BaCaGa4O8 (Imm2), at 5 GPa / r2SCAN meta-GGA / lowest q = 0 optical phonon frequency ν_opt (minus sign if imaginary) 93.83 cm^-1 / ⟨ε∞⟩ 3.353 / long-wavelength refractive index n∞ averaged over polarisation directions 1.831
chalcopyrite Ga0.5Al0.5N / HSE06 hybrid DFT / theoretical bandgap energy 4.24 eV
hexagonal InTi2 (No. 194) / r2SCAN meta-GGA / incompressibility 114 GPa
hexagonal V2WB6 (No. 191) / HSE06 hybrid DFT / DOS near EF (about ±0.2 eV) 0.270 states/eV per atom
rhombohedral Sr2AsBr (No. 166) / r2SCAN meta-GGA / formation energy per atom -1.90 eV atom⁻¹
monoclinic Pb2Si3 (No. 12) / r2SCAN meta-GGA / average volume per atom 27.0 Å³ per atom
orthorhombic AgCu3Cs4 (No. 25) / r2SCAN meta-GGA / average volume per atom 39.7 Å³ per atom
cubic AuSc2Zn (No. 225) / r²SCAN+SOC / DOS near EF (about ±0.2 eV) 0.585 states/eV per atom / average electron speed at the Fermi level 4.611 10⁵ m/s
cubic Rh2TaMg (No. 225) / DFT-LDA / DOS near EF (about ±0.2 eV) 0.736 states/eV per atom / average electron speed at the Fermi level 3.194 10⁵ m/s
hexagonal CuCNSe (No. 186) / DFT (PBEsol) / theoretical minimum direct band gap 1.821 eV
rhombohedral Al4InN2P3 (No. 160), under biaxial strain of +1% in the (10-10) plane / DFT (PBEsol) (remark: without LO-TO splitting) / top zone-centre optical mode 686 cm^-1
monoclinic Bi2Au2K3Cs (No. 6) / DFT (PBEsol) (remark: doubtful) / harmonic mean of the directional hole effective masses 1.637 mₑ